DFT results

DFT-HSE06 run on Cs₂TeBrClF₄ (P1̄) finished: computed lowest direct bandgap = 4.80 eV, computed fundamental gap including spin–orbit effects = 4.64 eV